Simulation summary

a-Si3N4 slab terminated by NH2 (4.3 nm⁻²) and NH (4.3 nm⁻²), RuO4 adsorbed on a full inhibitor layer of butyltrihydroxysilane (bound by Si(nBu)(OH)3 + NH2* → SiC4H11O3* + NH3; 3.4 per nm²), less one molecule per cell,, 1.16 nm² supercell / r²SCAN+rVV10 (remark: not checked against measurements; one patch of a glass that a learned potential made; the reference layer relaxed to a lower form; the slab has a lower form) / E_ads of the molecule (negative = bound) -0.84 eV
bare amorphous Al2O3 substrate, methoxo(methyl)bis(methylcyclopentadienyl)hafnium adsorbed, 1.11 nm² supercell / HSE06-D3(BJ)//r²SCAN+rVV10 (remark: not checked against measurements; one patch of a glass that a learned potential made; the adsorbed molecule has a nearly broken bond) / E_ads of the molecule (negative = bound) -3.01 eV
clean Ru(0001) surface, RuO4 adsorbed on a full inhibitor layer of butylamine (bound by BuNH2 → C4H10N* + ½ H2; 2.5 per nm²), 1.57 nm² supercell / optB88-vdW//r²SCAN+rVV10 (remark: not checked against measurements) / E_ads of the molecule (negative = bound) -4.58 eV
amorphous SiO2 surface with an OH density of 4.1 nm⁻², RuO4 adsorbed on a full inhibitor layer of octylphosphonic acid (bound by OctPO3H2 + OH* → PC8H18O3* + H2O; 4.1 per nm²), less one molecule per cell,, 1.45 nm² supercell / r²SCAN+rVV10 (remark: not checked against measurements; one patch of a glass that a learned potential made; the reference layer relaxed to a lower form; the slab has a lower form) / E_ads of the molecule (negative = bound) -0.61 eV
clean Cu(111) surface, (cyclopentadienyl)tris(dimethylamido)hafnium adsorbed on a full inhibitor layer of 1-hexyne (bound by BuCCH → C6H9* + ½ H2; 6.1 per nm²), 1.48 nm² supercell / optB88-vdW//r²SCAN+rVV10 (remark: not checked against measurements) / E_ads of the molecule (negative = bound) -0.66 eV
amorphous HfO2 surface with an OH density of 6.7 nm⁻², benzenethiol adsorbed, 1.19 nm² supercell / HSE06-D3(BJ)//r²SCAN+rVV10 (remark: not checked against measurements; one patch of a glass that a learned potential made) / E_ads of the molecule (negative = bound) -1.26 eV
clean W(110) surface, tetrakis(tert-butoxo)hafnium adsorbed on a full inhibitor layer of trimethoxy(propyl)silane (bound by Si(nPr)(OMe)3 → SiC5H13O2* + CH2O* + ½ H2; 2.0 per nm²), less one molecule per cell,, 1.48 nm² supercell / rev-vdW-DF2//r²SCAN+rVV10 (remark: not checked against measurements; the reference layer relaxed to a lower form) / E_ads of the molecule (negative = bound) -1.08 eV
clean TiN(100), (1-ethyl-1,4-cyclohexadiene)(ethylbenzene)ruthenium adsorbed on a full inhibitor layer of aniline (bound by aniline → C6H6N* + ½ H2; 4.5 per nm²), 1.78 nm² supercell / r²SCAN+rVV10 (remark: not checked against measurements; its electronic state is in doubt) / E_ads of the molecule (negative = bound) -0.60 eV
clean Mo(110) surface, triethylaluminium adsorbed on a full inhibitor layer of aniline (bound by aniline → C6H6N* + ½ H2; 2.6 per nm²), less one molecule per cell,, 1.54 nm² supercell / optB88-vdW//r²SCAN+rVV10 (remark: not checked against measurements) / E_ads of the molecule (negative = bound) -1.88 eV
model native oxide of Cu: Cu2O(100), bridging OH coverage 5.6 per nm², bis(ethylcyclopentadienyl)ruthenium adsorbed on a full inhibitor layer of butanethiol (bound by BuSH + OH* → C4H9S* + H2O; 5.6 per nm²), less one molecule per cell,, 1.43 nm² supercell / rev-vdW-DF2//r²SCAN+rVV10 (remark: not checked against measurements) / E_ads of the molecule (negative = bound) -0.61 eV